According to r2SCAN, a (110) slab of β-AlCo (slab thickness = 12.1 Å) has a N(E) within ~0.2 eV of EF of 0.485 states/eV per atom.

At the PBE level, a (110) slab of NiPdV (space group Imm2) (slab thickness = 10.8 Å) shows a N(E) within ~0.2 eV of EF of 1.031 states/eV per atom.

At the PBE level, a (010) slab of Ge2IrNiPd2 (space group P2_1/m) (slab thickness = 3.8 Å) shows a N(E) within ~0.2 eV of EF of 0.747 states/eV per atom.

According to PBEsol, a (100) slab of tetragonal rutile O2V (slab thickness = 9.1 Å) has a N(E) within ~0.2 eV of EF of 0.421 states/eV per atom, a spin polarization near the Fermi level of 87.98 % and a largest local magnetic moment (spin contribution) of 0.968 μB.

According to PBEsol, a (10-10) slab of hcp Cu (space group P6_3/mmc) (slab thickness = 13.1 Å) has a N(E) within ~0.2 eV of EF of 0.356 states/eV per atom.

At the PBE level, the (0001) surface of Li3Ga2 (space group R-3m) (18.4 Å film) shows a N(E) within ~0.2 eV of EF of 0.353 states/eV per atom.

According to PBE, a (111)-oriented slab of In3Y (roughly 10 Å in thickness, outermost In sites occupied by Al) (remark: doubtful) has a N(E) within ~0.2 eV of EF of 0.617 states/eV per atom.

At the PBE level, a (001) slab of rock-salt AsSn (space group Fm-3m) (slab thickness = 17.2 Å) (remark: doubtful) shows a N(E) within ~0.2 eV of EF of 0.493 states/eV per atom.

At the rSCAN level, a (100) slab of GeSiTi2 (space group Pmn2_1) (slab thickness = 9.2 Å) shows a N(E) within ~0.2 eV of EF of 0.499 states/eV per atom.

According to PBE, a (11-20) slab of Ge2PbSi (space group R3m) (slab thickness = 8.3 Å) (remark: doubtful) has a N(E) within ~0.2 eV of EF of 0.231 states/eV per atom.

At the rev-vdW-DF2 level, a free-standing 2D crystal of MoSe2Te2Zr (space group Pm) (1-layer slab) shows a N(E) within ~0.2 eV of EF of 0.493 states/eV per atom.

At the WC level, a (311) slab of face-centered cubic Mg (slab thickness = 9.5 Å) shows a N(E) within ~0.2 eV of EF of 0.522 states/eV per atom.